Pd3TiZn2 (101) surface (space group P4/mmm), 11.0 Å slab by PBEsol → density of states within about 0.2 eV of the Fermi level 0.628 states/eV per atom, spin polarisation near the Fermi level 1.99 %, largest spin moment on one atom 0.445 μB
CN2Zr6 (10-10) surface (space group P-31m), 4.9 Å slab by r²SCAN → density of states within about 0.2 eV of the Fermi level 0.819 states/eV per atom
SnSi4C (space group Imm2), (100) surface, 7.1 Å film by LDA → density of states within about 0.2 eV of the Fermi level 0.301 states/eV per atom
ordered Ta0.75Nb0.25P (space group Imm2) by r²SCAN → density of states within about 0.2 eV of the Fermi level 0.152 states/eV per atom